{"formula": "free-standing Hf₀.₅Zr₀.₅O₂ slab (parent phase: polar orthorhombic Pca21, orientation: (001), cation layers: 6)", "case": "polar axis c, Hf and Zr in alternate planes, with 2 × (O added as a peroxide) on each face per 26 Å² cell, faces named by its polarization as cut", "xc": "r²SCAN+rVV10", "remark": "not checked against measurements; the film left that phase as it relaxed, and what it became depends on the search", "surface excess stress per side of the slab, parallel to the 5.04 Å cell axis (negative if compressive) [N/m]": -2.04, "excess stress per surface transverse to the 5.04 Å cell edge (positive values tensile) [N/m]": 2.80, "magnitude of the shear component of the excess stress per face along the 5.04 Å axis [N/m]": 2.38}